ZrSnSe4 (P-3m1), on the lattice of VSnSe4 by PBE+D3(BJ) -> calculated band gap Eg 0.00 eV
SnSiO4 (F-43m) by HSE06@PBE -> calculated band gap Eg 4.89 eV
ReWS3Te (P3m1) by rev-vdW-DF2 -> calculated band gap Eg 0.00 eV
SiHfO4 (Cmmm) by HSE06 -> calculated band gap Eg 3.56 eV [lab value: SiHfO4 (amorphous): band gap 6.0 eV]
hexagonal FeP (#194) by r²SCAN -> calculated band gap Eg 0.00 eV
tetragonal ordered Sn0.1Si0.4Ge0.5 (#82) by AM05+SOC -> calculated band gap Eg 0.45 eV
marcasite RuP2 by GW (G0W0@LDA) (remark: doubtful: the step to a band edge, which was taken from another method's bands, may not hold here) -> calculated band gap Eg 0.66 eV [lab value: optical gap 0.8 eV (298 K)]
Y2HfSiO7 (Cm) by r²SCAN -> calculated band gap Eg 5.24 eV
cubic La2FeSnO6 (#225), pressurized to 10 GPa by PBE -> calculated band gap Eg 0.00 eV
PdPtS2 (Pmmm), Pmmm order with 67% unlike pairs by HSEsol -> calculated band gap Eg 0.95 eV
trigonal ScSnGeSbSe5 (#156), (0001) in-plane biaxial strain of +1% by r2SCAN0 -> calculated band gap Eg 1.63 eV
rhombohedral Hg2BiI (#160) by PBE -> calculated band gap Eg 0.00 eV